Calculated properties

HSE12s gives VFeSb in P63/mmc a density of states within about 0.2 eV of the Fermi level of 0.371 states/eV per atom, a spin polarisation near the Fermi level of -30.34 % and a largest spin moment on one atom of 2.692 μB. r2SCAN+SOC predicts that a (100)-oriented PtCu3 surface in I4/mmm (3.7 Å slab) has a density of states within about 0.2 eV of the Fermi level of 0.511 states/eV per atom. DFT-PBEsol predicts that the (101) surface of NbRh in P4/mmm (6.8 Å film) has a density of states within about 0.2 eV of the Fermi level of 1.184 states/eV per atom. r2SCAN+SOC gives Zr5RhZn4 in P4/mmm a density of states within about 0.2 eV of the Fermi level of 0.472 states/eV per atom. DFT-PBEsol predicts that a (110)-oriented Co3Al surface in Fm-3m (7.9 Å slab) has a density of states within about 0.2 eV of the Fermi level of 1.171 states/eV per atom, a spin polarisation near the Fermi level of -60.11 % and a largest spin moment on one atom of 1.787 μB. DFT-r2SCAN predicts that a (111)-oriented Co6BSn2 surface in Fm-3m (12.9 Å slab) (remark: doubtful) has a density of states within about 0.2 eV of the Fermi level of 0.439 states/eV per atom, a spin polarisation near the Fermi level of -24.41 % and a largest spin moment on one atom of 1.673 μB. DFT-r2SCAN predicts that a (10-10)-oriented LaScPt2Ge2 surface in P-3m1 (7.6 Å slab) has a density of states within about 0.2 eV of the Fermi level of 0.609 states/eV per atom. DFT-HSE06 predicts that a (11-20)-oriented Fe3Co2Ni surface in P3m1 (4.9 Å slab) (remark: not the ground state; doubtful: the cells may be in different spin or electronic states, so their differences needn't come from the stated change) has a density of states within about 0.2 eV of the Fermi level of 0.256 states/eV per atom and a spin polarisation near the Fermi level of -15.59 %. DFT (LDA) gives a (010)-oriented NiCo2Se4 surface in C2/m (5.3 Å slab) a density of states within about 0.2 eV of the Fermi level of 0.771 states/eV per atom, a spin polarisation near the Fermi level of -22.74 % and a largest spin moment on one atom of 0.557 μB. DFT-r2SCAN predicts that a (100)-oriented PuCu2Si2 surface in I4/mmm (5.9 Å slab) (remark: not the ground state) has a density of states within about 0.2 eV of the Fermi level of 0.741 states/eV per atom, a spin polarisation near the Fermi level of 55.22 % and a largest spin moment on one atom of 5.186 μB. DFT-r2SCAN predicts that the (110) surface of Hf2VPt in P4/mmm (9.2 Å film) has a density of states within about 0.2 eV of the Fermi level of 0.674 states/eV per atom, a spin polarisation near the Fermi level of -31.68 % and a largest spin moment on one atom of 2.315 μB. DFT-r2SCAN gives a thin (001)-oriented layer of MgIn8 (thickness of about 10 Å, with substitution of the outermost In by Cd) (remark: doubtful) a density of states within about 0.2 eV of the Fermi level of 0.435 states/eV per atom. HISS predicts that Y2ScAg in P4/mmm has a density of states within about 0.2 eV of the Fermi level of 1.001 states/eV per atom and a mean Fermi velocity of 2.823 10⁵ m/s. v2-sregTM predicts that a (10-10)-oriented TaWGe surface in P-62m (18.3 Å slab) has a density of states within about 0.2 eV of the Fermi level of 0.471 states/eV per atom. MS0 gives a (101)-oriented nickel monoselenide surface in P42/mnm (9.3 Å slab) a density of states within about 0.2 eV of the Fermi level of 0.742 states/eV per atom. DFT-r2SCAN predicts that Y2AuSi2 in P4/mbm has a density of states within about 0.2 eV of the Fermi level of 0.508 states/eV per atom. PBEsol+SOC gives neptunium diarsenide in P4/nmm a density of states within about 0.2 eV of the Fermi level of 1.669 states/eV per atom, a largest spin moment on one atom of 2.438 μB and a largest orbital moment on one atom, in size of 2.591 μB. In experiments on it, the ordered moment is 1.45 μB (ZrSiS type, for Np). DFT-PBEsol predicts that a (100)-oriented Ni2CuIn surface in I-4m2 (7.5 Å slab) (remark: doubtful) has a density of states within about 0.2 eV of the Fermi level of 0.817 states/eV per atom. DFT (LDA) predicts that Sc4IrCu2Al in R-3m has a density of states within about 0.2 eV of the Fermi level of 0.614 states/eV per atom. DFT-r2SCAN gives NbIr3 in P63/mmc a density of states within about 0.2 eV of the Fermi level of 0.355 states/eV per atom. optB88-vdW predicts that Zr2Nb in P4/nmm has a density of states within about 0.2 eV of the Fermi level of 1.474 states/eV per atom. DFT (LDA) predicts that a (001)-oriented CaRhSn2 surface in Cmcm (3.7 Å slab) has a density of states within about 0.2 eV of the Fermi level of 1.099 states/eV per atom. HSE12s gives a (100)-oriented TiNi2Cu surface in Pmmn (8.3 Å slab) a density of states within about 0.2 eV of the Fermi level of 0.512 states/eV per atom. v2-sregTM gives the (100) surface of Y3CBi in P4/mbm (10.3 Å film) a density of states within about 0.2 eV of the Fermi level of 0.831 states/eV per atom. DFT-r2SCAN predicts that a (100)-oriented BaGa2Si2 surface in Cmcm (6.4 Å slab) has a density of states within about 0.2 eV of the Fermi level of 0.467 states/eV per atom. DFT-PBEsol predicts that a (11-20)-oriented SrMgPd4Sn2 surface in R-3m (9.0 Å slab) (remark: doubtful) has a density of states within about 0.2 eV of the Fermi level of 0.461 states/eV per atom. DFT-PBEsol gives a (100)-oriented Ti3Ru4Al surface in I4/mmm (8.6 Å slab) a density of states within about 0.2 eV of the Fermi level of 0.682 states/eV per atom. HISS predicts that a (010)-oriented Y2IrSi2 surface in C2/m (6.3 Å slab) has a density of states within about 0.2 eV of the Fermi level of 0.518 states/eV per atom. DFT-PBEsol gives SrZrPd2 in P4/mmm a density of states within about 0.2 eV of the Fermi level of 0.616 states/eV per atom, a mean Fermi velocity of 4.097 10⁵ m/s, a shear modulus (Hill average) of 31.13 GPa, a Young's modulus (Hill average) of 82.76 GPa, an elastic constant C11 of 126.7 GPa and an elastic constant C12 of 72.78 GPa. HISS+SOC gives Ta5Cr in Cmmm a density of states within about 0.2 eV of the Fermi level of 0.860 states/eV per atom. HISS predicts that CoPd3Ni4 in I4/mmm has a density of states within about 0.2 eV of the Fermi level of 0.240 states/eV per atom, a spin polarisation near the Fermi level of -25.56 % and a largest spin moment on one atom of 1.996 μB. DFT-r2SCAN predicts that a (010)-oriented Ba4Ag2N surface in P21/m (11.5 Å slab) (remark: doubtful: the cells may differ in a second way, such as a distortion that only some of them made, so their differences needn't come from the stated change) has a density of states within about 0.2 eV of the Fermi level of 0.840 states/eV per atom.